First-principles data

crystal, space group, system, method, remark, result
reaction Rh(C2H4)2(acac)(g) + 18 O3(g) → Rh(s) + 9 CO2(g) + 11/2 H2(g) + 18 O2(g) + 2 H2O(g), -, acac: acetylacetonate, optB88-vdW//rev-vdW-DF2, "this method missed its lab check, putting depositions too far uphill", "ΔEel for the reaction -60.47 eV; reaction free energy ΔG(T = 200 °C, pi = 1 bar for each gas) -71.19 eV; reaction free energy ΔG(T = 300 °C, pi = 1 bar for each gas) -73.28 eV; reaction free energy ΔG(T = 400 °C, pi = 1 bar for each gas) -75.34 eV"
aqueous cleavage of the Si-O bond of Si(OH)2-O in the ring Si(OH)2O(Si(OH)2O)2 (a cluster model of strained SiO2) by acid hydrolysis with H3O⁺, -, "with 3 extra explicit water molecules and 1 M etchant, via an associative route", ωB97M-V/SMD//B3LYP-D4, "this method missed its lab check; probably too high, as the hydronium must stay beside the bond", "effective activation Gibbs energy at 25 °C (maximum rise above the lowest preceding minimum, reactants included) 88.4 kJ mol⁻¹; base-10 logarithm of the per-bond Eyring rate in s⁻¹ at 25 °C and an etchant concentration of 1 mol L⁻¹ -2.7; Eyring log(k2/M⁻¹ s⁻¹) per bond at 25 °C and infinite dilution -2.7"
gas-phase dissociative electron capture by [SiF4(thf)] producing a free F atom and [SiF3(thf)]⁻ in the form of a weakly bound ion–molecule complex, -, thf: tetrahydrofuran, ωB97M-V//ωB97X-D3(BJ), not checked against measurements, thermochemical threshold at 0 K 4.39 eV
low-density amorphous InGaZnO4 (5.53 g/cm³), -, "O atom (bonded to 1 In and 2 Ga at 1.82 to 2.18 Å), melt-quench model no. 1, without defects", HSE06 on r2SCAN geometries, such values missed their lab check; a learned potential made the glass, ¹⁷O quadrupole coupling constant (C_Q) 5.24 MHz
silicon carbide, P6_3mc, "(01-12) surface, 4H polytype, 16.5 Å slab, relaxed in the 1×1 cell, a cut that shares one atomic plane's atoms between the two sides, with C outermost on both sides", r²SCAN, may depend on the slab's thickness; may be a surface state, depth of the highest filled level below the vacuum level (the lower of its 2 distinct values) 4.74 eV; depth of the highest filled level below the vacuum level (the higher of its 2 distinct values) 5.53 eV
Li/Si co-substituted wurtzite AlN with cation-site fractions of 4.17% Li and 8.33% Si, -, "fully relaxed, single Al42Si4Li2N48 SQS", r2SCAN+rVV10, -, longitudinal acoustic velocity along c (open circuit) 11.12 km/s
"atomic F adsorbed on bare tetragonal SrTiO3(001), SrO-ended", -, coverage 0.83 per nm², ωB97M-V//r2SCAN+rVV10, not checked against measurements; the real surface's reconstruction is left out, adsorbate binding energy Eb (more negative = stronger binding) -2.96 eV; adsorption energy relative to ½ F2 -2.14 eV
the gas-phase dissociative ionization e⁻ + SiCl2(SH) → SiCl(SH)⁺ + Cl + 2 e⁻, -, -, PBE0-D3(BJ)//ωB97X-D3(BJ), not checked against measurements, thermochemical threshold at 0 K 11.90 eV